Calculated properties

Compound  Space group  Case  Functional  Remark  Result
Co3Pd4(100) surface  C2/m  15.7 Å slab  LDA  -  density of electronic states g(E) within roughly 0.2 eV on either side of the Fermi level 1.165 states/eV per atom; degree of spin polarisation around EF -74.39 %; maximum atom-resolved spin moment 1.911 μB
titanium monosilicide  -  slab model of the (100) surface, approx. thickness 11 Å, Nb instead of the outermost Ti  PBEsol  -  density of electronic states g(E) within roughly 0.2 eV on either side of the Fermi level 0.602 states/eV per atom
WSiGe  Cmmm  -  LDA  -  density of electronic states g(E) within roughly 0.2 eV on either side of the Fermi level 0.174 states/eV per atom
orthorhombic Cu2GeSe3  Imm2  (010) surface, 17.8 Å film  PBEsol  doubtful  density of electronic states g(E) within roughly 0.2 eV on either side of the Fermi level 0.165 states/eV per atom
L12 Ni3Mn(111) surface  Pm-3m  4.0 Å slab  PW91  -  density of electronic states g(E) within roughly 0.2 eV on either side of the Fermi level 1.097 states/eV per atom; degree of spin polarisation around EF -55.37 %; maximum atom-resolved spin moment 3.781 μB
VPtNi(100) surface  Imm2  4.0 Å slab  PBEsol  -  density of electronic states g(E) within roughly 0.2 eV on either side of the Fermi level 1.503 states/eV per atom
CuIn4(110) surface  Ccce  11.0 Å slab  r²SCAN+rVV10  -  density of electronic states g(E) within roughly 0.2 eV on either side of the Fermi level 0.361 states/eV per atom
Pt2GeSi(010) surface  P21/m  7.3 Å slab  PBEsol  -  density of electronic states g(E) within roughly 0.2 eV on either side of the Fermi level 0.385 states/eV per atom
AuCuSb2(10-10) surface  P-3m1  11.1 Å slab  PBEsol  doubtful  density of electronic states g(E) within roughly 0.2 eV on either side of the Fermi level 0.326 states/eV per atom
Zr2Ir(101) surface  I4/mcm  10.6 Å slab  optB88-vdW  -  density of electronic states g(E) within roughly 0.2 eV on either side of the Fermi level 1.165 states/eV per atom
ruthenium diboride  -  slab model of the (100) surface, approx. thickness 7 Å, Ir instead of the outermost Ru  r²SCAN+rVV10  -  density of electronic states g(E) within roughly 0.2 eV on either side of the Fermi level 0.284 states/eV per atom
MnP-type NiSi  Pnma  (100) surface, 5.2 Å film  revPBE  -  density of electronic states g(E) within roughly 0.2 eV on either side of the Fermi level 0.732 states/eV per atom
CdO  Fm-3m  -  revPBE+D3(BJ)  -  density of electronic states g(E) within roughly 0.2 eV on either side of the Fermi level 0.032 states/eV per atom
yttrium nickel borocarbide(100) surface  I4/mmm  7.0 Å slab  RPBE  -  density of electronic states g(E) within roughly 0.2 eV on either side of the Fermi level 0.487 states/eV per atom
ZrTiSi2  Pmn21  -  PBE  -  density of electronic states g(E) within roughly 0.2 eV on either side of the Fermi level 0.308 states/eV per atom; polycrystalline shear modulus in the Voigt-Reuss-Hill approximation 94.24 GPa; VRH-averaged elastic modulus E 231.9 GPa
γ''-iron mononitride(110) surface  -  9.0 Å slab  PBE  doubtful  density of electronic states g(E) within roughly 0.2 eV on either side of the Fermi level 0.677 states/eV per atom
manganese disilicide(101) surface  I4/mcm  5.4 Å slab  r²SCAN  doubtful  density of electronic states g(E) within roughly 0.2 eV on either side of the Fermi level 0.759 states/eV per atom
titanium mononitride(001) surface  -  10.6 Å slab  LDA (VWN)  -  density of electronic states g(E) within roughly 0.2 eV on either side of the Fermi level 0.433 states/eV per atom
PtCu4(001) surface  Immm  13.0 Å slab  PBEsol  -  density of electronic states g(E) within roughly 0.2 eV on either side of the Fermi level 0.407 states/eV per atom
ReSTe  R3m  atomically thin sheet, 3 ML  r²SCAN+rVV10+SOC  -  density of electronic states g(E) within roughly 0.2 eV on either side of the Fermi level 0.792 states/eV per atom
RuNiSi4  P4/mmm  (101) surface, 6.4 Å film  PBE  -  density of electronic states g(E) within roughly 0.2 eV on either side of the Fermi level 0.426 states/eV per atom
HfTaTe4  P2/m  atomically thin sheet, 2 ML  r²SCAN+D3(BJ)  -  density of electronic states g(E) within roughly 0.2 eV on either side of the Fermi level 0.475 states/eV per atom
pyrite-type nickel disulfide(001) surface  -  5.5 Å slab  PBE  -  density of electronic states g(E) within roughly 0.2 eV on either side of the Fermi level 0.528 states/eV per atom
molybdenum ditelluride  P21/m  atomically thin sheet, 2 ML  LDA  doubtful  density of electronic states g(E) within roughly 0.2 eV on either side of the Fermi level 0.310 states/eV per atom